Simulation summary

With PBE, we obtain for Ti-site Fe in SrTiO3 (R3m) (substitution level 1/7) a cell length a of 5.562 Å, a unit-cell parameter c of 6.843 Å, an average nearest-neighbor distance at the 6-coordinate dopant site of 1.956 Å and a relative change in volume per atom of -0.696 %.
With r2SCAN, we obtain for a neutral Si-site vacancy in FeB-type TiSi (Si-rich environment, 32 atoms per supercell) a formation energy of 2.88 eV.
Calculations on SnSi2Ge3 (P3m1) with MACE-MPA-0 (machine-learned potential) yield a minimum optical phonon frequency ω_min at the Γ point (imaginary modes negative) of 57.52 cm-1.
Calculations on a free-standing 2D crystal of GeSSe (P3m1) (number of layers: 2) with LAK yield a calculated minimum direct band gap of 0.993 eV.
With PBEsol, we obtain for neutral Hf on the vanadium site in V2HfSi (Fm-3m) (cell size N_atoms = 32) (remark: doubtful: the average over energy may be far from the value at the Fermi level itself, and can even change the other way) a density of states within about 0.4 eV of the Fermi energy of 1.139 states/eV per atom.
Calculations on Ta-site Mo (site 2 of 2) in NiTiTa2O8 (Imm2) (substitution level 1/6) with PBE yield a net magnetic moment of the simulation cell (spin only) of 5 μB and a maximum spin magnetic moment on a single atom of 1.540 μB.
With PBEsol, we obtain for HfZrNbN3 (P3m1) a V/N of 11.2 Å³/atom.
With PBEsol, we obtain for the (100) surface of NbPSe (Immm) (3.4 Å film) a surface energy σ of 1.04 J m⁻².
Calculations on a neutral Si vacancy in Si4GeC3 (P-43m) (32-atom cell) with revPBE yield a density of states within about 0.4 eV of the Fermi energy of 0.115 states/eV per atom.
Calculations on a (100) film of Al2Cd (about 9 Å thick ({110} on the underlying cubic axes), with Ge for the outermost Cd) with PBE yield a work function of 3.90 eV.
Calculations on K2AlBZrO6 (R3m) with r2SCAN yield a calculated band gap Eg of 4.09 eV.
Calculations on Hg3AsSe3SI (P6_3mc) with PBEsol+D3(BJ) yield a calculated minimum direct band gap of 1.461 eV.